Calculations on a neutral In monovacancy in Au1 In2 Pd9 [#123] (24-atom supercell, referenced to the pure elements) with LAK (remark: doubtful: it includes the strain energy of another functional's geometry) yield a ΔEf of 2.26 eV.